With r2SCAN with HSE06's shift, we obtain for a-Si0.58K0.3Ge0.06P0.06O1.58 (remark: a learned potential made the glass) a calculated Tauc-plot optical bandgap of 5.83 eV and a refractive index (633 nm) of 1.491. With r2SCAN meta-GGA, we obtain for amorphous boron silicon oxynitride (Si/(B+Si) = 0.5, N/(N+O) = 0.08) (remark: a learned potential made the glass) a zero-frequency dielectric constant of 3.88.